[PBE] Ag2Te (Fm-3m), at the lattice parameters of K2Te: calculated bandgap = 0.00 eV [experiment: unstrained Ag2Te (α, monoclinic, P21/c): band gap = 0.1 eV]
[PBE] Na2InScF6 (Fm-3m) (remark: doubtful: it includes the strain energy of another functional's geometry): formation energy = -2.82 eV per atom